Calculated properties

Task: estimate the r2SCAN meta-GGA result for an O atom (bonded to 2 Ga and 1 Zn; 2.67 Å from the defect) at interstitial H (charge +1; as a hydroxyl; nearest metals Zn at 2.3 Å, Ga at 2.4 Å, Zn at 2.4 Å, In at 2.6 Å and Zn at 2.7 Å) in amorphous InGaZnO4 generated with a cooling rate of 3 K/ps (remark: such values missed their lab check; a learned potential made the glass).
Answer: C_Q(¹⁷O) 4.69 MHz and η (EFG) 0.88